First-principles data

formula	symmetry	functional	density of states within about 0.4 eV of the Fermi level [states/eV per atom]	shear modulus (Hill average) [GPa]	Young's modulus (Hill average) [GPa]	highest zone-centre vibration of the computed cell [cm⁻¹]	energy of mixing from Nb5Mo and Ta5Mo in the Cmmm structure [meV/atom]	Poisson's ratio (Hill average)
Ta4NbMo	Amm2	PBEsol	1.152	61.51	168.4	212.9	-8.581	0.369